Computed values

Q: What does PBE give for PtPdGe2 (Pmn21, orthorhombic) (at a pressure of 5 GPa)?
A: The electronic DOS in a window of about ±0.2 eV centered on the Fermi energy is 0.257 states/eV per atom.

Q: What does PBEsol give for NaCrWS4 (P2/m, monoclinic)?
A: The electronic DOS in a window of about ±0.2 eV centered on the Fermi energy is 0.290 states/eV per atom, the spin polarization P close to the Fermi level is -37.14 % and the maximum atom-resolved spin moment is 2.372 μ_B.

Task: estimate the rSCAN result for PbNi3SnS2 (R-3m, rhombohedral) (+2.4% equibiaxial strain in (0001)).
Answer: electronic DOS in a window of about ±0.2 eV centered on the Fermi energy 0.486 states/eV per atom

Task: estimate the r2SCAN result for CsCl-type CaPd.
Answer: electronic DOS in a window of about ±0.2 eV centered on the Fermi energy 0.349 states/eV per atom

Task: estimate the r2SCAN result for NiAs-type AlP (P63/mmc, hexagonal) (+0.5% equibiaxial strain in (0001)).
Answer: electronic DOS in a window of about ±0.2 eV centered on the Fermi energy 0.110 states/eV per atom, E_strain 0.595 meV per atom and avg. in-plane stress (+ = tension) 1.165 GPa

Q: What does r2SCAN give for Ni4Cd3Ge3 (P2/m, monoclinic)?
A: The electronic DOS in a window of about ±0.2 eV centered on the Fermi energy is 0.329 states/eV per atom.

Task: estimate the PBE result for Pb3Si (R3m, rhombohedral).
Answer: electronic DOS in a window of about ±0.2 eV centered on the Fermi energy 0.300 states/eV per atom and average vF 5.487 10⁵ m/s

Q: What does PBE give for NbW (Cmmm, orthorhombic)?
A: The electronic DOS in a window of about ±0.2 eV centered on the Fermi energy is 0.653 states/eV per atom, the average vF is 7.204 10⁵ m/s, the GH is 79.00 GPa and the E_Hill is 213.6 GPa.